Calculations on Al5PAs3Sb (C222) (C2 order with 40% unlike pairs) with DFT-r2SCAN (remark: doubtful: a label or description may not fit the structure that was computed) yield an energy relative to the Imm2 order with 20% unlike pairs of 2.066 meV/atom.